According to r2SCAN meta-GGA, Ni4P4U3 (Immm) has a plasma frequency of 1.67 eV, an RMS Fermi velocity of 1.33 ×10⁵ m/s, a ρ0λ product of 25.9 ×10⁻¹⁶ Ω m², a smallest intraband plasma frequency of 1.45 eV, a largest principal value of ωp of 1.83 eV and a ρ × λ (best axis) of 23.2 ×10⁻¹⁶ Ω m².
According to r2SCAN meta-GGA, CuPtTaZn (F-43m) has a plasma frequency of 2.03 eV, an RMS Fermi velocity of 2.83 ×10⁵ m/s and a ρ0λ product of 37.0 ×10⁻¹⁶ Ω m².
At the r2SCAN meta-GGA level, B2Ni7Sc3 (P63/mmc) shows a plasma frequency of 3.12 eV, an RMS Fermi velocity of 3.01 ×10⁵ m/s, a ρ0λ product of 16.4 ×10⁻¹⁶ Ω m², a smallest intraband plasma frequency of 2.61 eV, a largest principal value of ωp of 3.95 eV and a ρ × λ (best axis) of 11.6 ×10⁻¹⁶ Ω m².
At the r2SCAN meta-GGA level, MoRh6V (P-6m2) shows a plasma frequency of 4.74 eV, an RMS Fermi velocity of 4.38 ×10⁵ m/s, a ρ0λ product of 10.5 ×10⁻¹⁶ Ω m², a smallest intraband plasma frequency of 4.72 eV, a largest principal value of ωp of 4.80 eV and a ρ × λ (best axis) of 9.59 ×10⁻¹⁶ Ω m².